Calculated properties

| Formula | Symmetry | Method | Volume [Å3/atom] |
|---|---|---|---|
| MgHgS2 | I-42d | HSEsol | 23.6 |
| Y₄Sb₃S | No. 166 | r2SCAN+rVV10 | 27.3 |
| Bi₂MgNb₂O₉ | No. 139 | r2SCAN+rVV10 | 12.9 |
| HfZnGa | No. 187 | r2SCAN meta-GGA | 16.6 |